DFT results

α-Ge (001), 5.8 Å film, hydrogen-capped by r²SCAN → ionization energy 5.3 eV
Zn2SSe (11-20) (space group R3m, #160), 3.9 Å film by PW91 → ionization energy 6.0 eV
GeSiO4 (space group P-421m), (100) surface, 8.6 Å film by LDA → ionization energy 8.8 eV
Ta2O5 (010) (space group Cmmm, #65), 19.5 Å film by HSE06@PBE → ionization energy 6.8 eV
InAlS3 (10-10) (space group R-3, #148), 7.3 Å film by SCAN → ionization energy 6.7 eV
chalcopyrite-type LiPN2 (110), 8.1 Å film by GGA-PBE → ionization energy 6.1 eV
Al5GaSe6, two-dimensional structure by r²SCAN (remark: doubtful) → ionization energy 6.0 eV
beta-Ge3N4 (space group P63/m), (0001) surface, 4.7 Å film by HSE06@PBE → ionization energy 6.9 eV